Compound  Method  Remark  Thermochemical threshold energy at 0 K [eV]
gas-phase dissociative ionization e⁻ + TeCl(OMe) → TeCl⁺ + OCH3 + 2 e⁻  B2GP-PLYP-D3(BJ)//ωB97X-D3(BJ)  not checked against measurements  11.04